Computed values

| crystal | symmetry | method | density ρ [g cm⁻³] | energy above the lowest-energy combination of other phases [meV/atom] | E_coh [eV per atom] |
|---|---|---|---|---|---|
| Gd3SbO3 | C2/m | r2SCAN | 7.88 | 14 | 6.33 |